According to RPBE, CaHgCd2 [Cmcm] (remark: +0.40 eV and +0.24 eV on other faces) has a ΔE_H (RPBE) of 0.11 eV.

At the r2SCAN+rVV10 level, stannite Cu2CdSnS4 [I-42m] shows a ρ of 4.83 g/cc, an energy above the lowest-energy combination of other phases of 7 meV per atom and a cohesion energy of 3.70 eV/atom. In the lab, it shows a density of 4.77 g/cm³ (tetragonal, X-ray density).

At the r2SCAN meta-GGA level, ScPd6Bi [Fm-3m] shows a volume of 16.4 Å3/atom.

At the r2SCAN meta-GGA level, Zr7Pd16TlGa8 [Fm-3m] shows a ρ of 9.73 g/cc, an energy above the lowest-energy combination of other phases of 83 meV per atom, a cohesion energy of 4.74 eV/atom and an electronic density of states at the Fermi level N(EF) of 0.60 per eV per atom.

At the r2SCAN meta-GGA level, Ti6GaSb [Amm2] shows an E_form of -0.38 eV/atom.

At the r2SCAN+rVV10 level, Ti2Ni3Ir3 [Pmmm] shows an elastic shear modulus of 141 GPa and a Young modulus of 358 GPa.

According to r2SCAN meta-GGA, Sr2GaSnN [P2_1/m] has a calculated energy gap of 0.00 eV.

At the r2SCAN meta-GGA level, LaRhSb [Pnma] shows a volume of 23.5 Å3/atom.

At the r2SCAN meta-GGA level, Y3NiTe [C2/m] shows an equilibrium crystal shape (ECS) elongation of 1.55, a degree of flatness of the equilibrium particle shape of 1.17, a dominant facet family's share of the equilibrium crystal shape (ECS) area of 33 %, a Wulff-averaged surface energy of 0.721 J m⁻², a formation energy of a 5-nanometer particle of -0.608 eV/atom and a sphericity Ψ of the equilibrium particle shape of 0.87.

According to HSE06 hybrid DFT, BaPd2Bi2 [P2_1/m] has a calculated energy gap of 0.00 eV.

At the an optimally tuned hybrid (PBE-based) level, Na3BiO4 [P2/c] shows an optimally tuned αSR of 23.8 % and a spread of the Wannier function used for tuning of 0.92 Å².

At the r2SCAN+rVV10 level, CsSnIO6 [P312] shows a magnetic moment of 0.00 μ_B/atom.

According to r2SCAN meta-GGA, cubic perovskite KPaO3 has a ρ of 6.39 g/cc, an energy above the lowest-energy combination of other phases of -63 meV per atom and a cohesion energy of 6.52 eV/atom.

According to r2SCAN meta-GGA, Ba6Sb3O2 [I4/mmm] has a ρ of 5.12 g/cc, an energy above the lowest-energy combination of other phases of 46 meV per atom, a cohesion energy of 4.13 eV/atom and an electronic density of states at the Fermi level N(EF) of 0.58 per eV per atom.

According to r2SCAN meta-GGA, MgTiN2 [I-42d] has an E_form of -1.44 eV/atom.

According to r2SCAN meta-GGA, CoPt7N16 [R-3] has a magnetic moment of 0.00 μ_B/atom.